DFT results

With r2SCAN, we obtain for an O atom (neighbours Zn at 2.00 Å (which has 5 O), Zn at 2.02 Å (5 O), Zn at 2.06 Å (4 O), Zn at 2.17 Å (5 O), In at 2.17 Å (6 O)) in amorphous ternary oxide containing indium and zinc in a mole ratio of 1 to 5 (melt-quench model no. 3, without defects) (remark: not checked against measurements; a learned potential made the glass) an initial-state chemical shift of the O 1s binding energy from its mean in the defect-free film of -0.68 eV. With r2SCAN, we obtain for an O atom (neighbours Zn at 1.91 Å (which has 4 O), Zn at 1.92 Å (4 O), Zn at 1.92 Å (4 O), Zn at 2.10 Å (4 O); 2.66 Å from the defect) at an O vacancy with one H 2.9 Å away (charge -1; as H on metal; the missing O was bonded to 4 Zn; the metals nearest to the vacant site are Zn at 1.5 Å, Zn at 1.6 Å, Zn at 1.8 Å, Zn at 2.3 Å and Zn at 3.2 Å) in amorphous ternary oxide containing indium and zinc in a mole ratio of 1 to 2 (remark: not checked against measurements; a learned potential made the glass; it may ionize in a larger cell; metals trap two of the electrons, and in HSE06 such forms are almost never as stable as charge +1; without the cell's charged background, about 0.2 eV higher per unit of positive charge; with the core hole its sign may differ) an initial-state chemical shift of the O 1s binding energy from its mean in the defect-free film of -0.40 eV and an initial-state chemical shift of the O 1s XPS binding energy from the same atom's defect-free value of -0.52 eV. With r2SCAN, we obtain for an O atom (neighbours Ga at 1.82 Å (which has 4 O), Ga at 1.87 Å (5 O), In at 2.19 Å (5 O); 2.65 Å from the defect) at interstitial H (charge -1; as H on metal; nearest metals In at 1.8 Å, Ga at 2.9 Å, Ga at 3.0 Å, Ga at 3.2 Å and Ga at 3.3 Å) in amorphous In-Ga oxide (In:Ga = 1:1) (remark: not checked against measurements; a learned potential made the glass; usually not the lowest form at this charge; without the cell's charged background, about 0.2 eV higher per unit of positive charge; with the core hole its sign may differ) an initial-state chemical shift of the O 1s binding energy from its mean in the defect-free film of -0.71 eV and an initial-state chemical shift of the O 1s XPS binding energy from the same atom's defect-free value of -0.90 eV. With r2SCAN, we obtain for an O atom (bonded to 1 In and 2 Ga; 3.73 Å from the defect) at an O vacancy (charge +2; the missing O was bonded to 1 In and 2 Ga; nearest metals Ga at 2.1 Å, Ga at 2.3 Å, In at 3.2 Å, In at 3.4 Å and Ga at 3.5 Å) in amorphous InGaZnO_x (In/Ga/Zn molar ratio 1/2/1) (remark: not checked against measurements; a learned potential made the glass; the structure isn't a minimum in HSE06; includes a lasting rearrangement of the glass; without the cell's charged background, about 0.2 eV higher per unit of positive charge; with the core hole its sign may differ) an initial-state chemical shift of the O 1s binding energy from its mean in the defect-free film of -0.35 eV and an initial-state chemical shift of the O 1s XPS binding energy from the same atom's defect-free value of -0.05 eV. With r2SCAN, we obtain for an O atom (neighbours Ga at 1.88 Å (which has 5 O), Ga at 1.90 Å (4 O), Ga at 1.98 Å (6 O), Zn at 2.48 Å (4 O); 2.59 Å from the defect) at interstitial H (charge -1; as H on metal; nearest metals Zn at 1.7 Å, Ga at 1.7 Å, Zn at 2.5 Å, Ga at 2.9 Å and Ga at 3.1 Å) in amorphous ternary oxide containing gallium and zinc in a mole ratio of 5 to 1 (remark: not checked against measurements; a learned potential made the glass; usually not the lowest form at this charge; without the cell's charged background, about 0.2 eV higher per unit of positive charge; with the core hole its sign may differ) an initial-state chemical shift of the O 1s binding energy from its mean in the defect-free film of -0.93 eV and an initial-state chemical shift of the O 1s XPS binding energy from the same atom's defect-free value of -0.59 eV. With r2SCAN, we obtain for an O atom (bonded to 2 In and 2 Zn; to 2 In and 1 Zn without the defect; 3.44 Å from the defect) at an O vacancy with one H 4.2 Å away (charge +1; as H on metal; the missing O was bonded to 3 In and 1 Zn; the metals nearest to the vacant site are In at 2.0 Å, In at 2.3 Å, In at 2.5 Å, Zn at 2.6 Å and Zn at 2.6 Å) in amorphous ternary oxide containing indium and zinc in a mole ratio of 1 to 1 (remark: not checked against measurements; a learned potential made the glass; without the cell's charged background, about 0.2 eV higher per unit of positive charge; with the core hole its sign may differ) an initial-state chemical shift of the O 1s binding energy from its mean in the defect-free film of 0.02 eV and an initial-state chemical shift of the O 1s XPS binding energy from the same atom's defect-free value of 0.42 eV. Calculations on an O atom (bonded to 3 Ga; 2.78 Å from the defect) at interstitial H (charge -1; as H on metal; nearest metals Ga at 1.6 Å, Ga at 1.8 Å, Ga at 2.8 Å, Ga at 2.9 Å and Ga at 3.0 Å) in amorphous Ga2O3 with r2SCAN (remark: not checked against measurements; a learned potential made the glass; usually not the lowest form at this charge; without the cell's charged background, about 0.2 eV higher per unit of positive charge; with the core hole its sign may differ) yield an initial-state chemical shift of the O 1s binding energy from its mean in the defect-free film of 0.44 eV and an initial-state chemical shift of the O 1s XPS binding energy from the same atom's defect-free value of -0.20 eV. Calculations on an O atom (bonded to 2 Ga and 1 Zn; 3.43 Å from the defect) at an O vacancy with one H 2.3 Å away (charge -1; as H on metal; the missing O was bonded to 2 In and 2 Zn; the metals nearest to the vacant site are Zn at 1.6 Å, In at 1.8 Å, Zn at 1.9 Å, In at 2.3 Å and Ga at 3.4 Å) in a-InGaZnO4 cooled at a rate of 270 × 10¹² K/s with r2SCAN (remark: not checked against measurements; a learned potential made the glass; it may ionize in a larger cell; metals trap two of the electrons, and in HSE06 such forms are almost never as stable as charge +1; without the cell's charged background, about 0.2 eV higher per unit of positive charge; with the core hole its sign may differ) yield an initial-state chemical shift of the O 1s binding energy from its mean in the defect-free film of -0.10 eV and an initial-state chemical shift of the O 1s XPS binding energy from the same atom's defect-free value of -0.22 eV. With r2SCAN, we obtain for an O atom (bonded to 1 In and 2 Ga; 2.78 Å from the defect) at an O vacancy holding two H (charge +2; as one H on metal and a hydroxyl; the missing O was bonded to 2 In and 1 Ga; nearest metals Ga at 1.7 Å, In at 2.3 Å, In at 2.9 Å, In at 3.3 Å and Zn at 3.4 Å) in amorphous In-Ga-Zn oxide (In:Ga:Zn = 3:1:1) (remark: not checked against measurements; a learned potential made the glass; includes a lasting rearrangement of the glass; without the cell's charged background, about 0.2 eV higher per unit of positive charge; with the core hole its sign may differ) an initial-state chemical shift of the O 1s binding energy from its mean in the defect-free film of 0.02 eV and an initial-state chemical shift of the O 1s XPS binding energy from the same atom's defect-free value of 0.36 eV. Calculations on an O atom (bonded to 2 In and 1 Ga; 2.80 Å from the defect) at an O vacancy holding one H (charge +1; as H on metal; the missing O was bonded to 3 Ga; nearest metals Ga at 1.6 Å, Ga at 2.8 Å, Ga at 2.9 Å, In at 3.1 Å and Ga at 3.5 Å) in amorphous In-Ga oxide (In:Ga = 1:2) with r2SCAN (remark: not checked against measurements; a learned potential made the glass; without the cell's charged background, about 0.2 eV higher per unit of positive charge; with the core hole its sign may differ) yield an initial-state chemical shift of the O 1s binding energy from its mean in the defect-free film of -0.42 eV and an initial-state chemical shift of the O 1s XPS binding energy from the same atom's defect-free value of -0.24 eV. With r2SCAN, we obtain for an O atom (of a hydroxyl; neighbours Ga at 1.88 Å (which has 5 O), Zn at 2.09 Å (5 O); H at 0.966 Å; 0.97 Å from the defect) at interstitial H (charge -1; as a hydroxyl; nearest metals Ga at 2.4 Å, Zn at 2.7 Å, Ga at 2.7 Å, Ga at 3.0 Å and Zn at 3.1 Å) in amorphous ternary oxide containing gallium and zinc in a mole ratio of 2 to 1 (remark: not checked against measurements; a learned potential made the glass; metals trap two of the electrons; without the cell's charged background, about 0.2 eV higher per unit of positive charge; with the core hole its sign may differ) an initial-state chemical shift of the O 1s binding energy from its mean in the defect-free film of 0.18 eV and an initial-state chemical shift of the O 1s XPS binding energy from the same atom's defect-free value of 0.71 eV. With r2SCAN, we obtain for an O atom (bonded to 3 In and 1 Ga; 3.87 Å from the defect) at an O vacancy (charge 0; the missing O was bonded to 3 In; nearest metals In at 1.6 Å, In at 1.9 Å, In at 2.3 Å, In at 3.3 Å and In at 3.5 Å) in amorphous In-Ga oxide (In:Ga = 2:1) (remark: not checked against measurements; a learned potential made the glass; with the core hole its sign may differ) an initial-state chemical shift of the O 1s binding energy from its mean in the defect-free film of 0.17 eV and an initial-state chemical shift of the O 1s XPS binding energy from the same atom's defect-free value of 0.15 eV.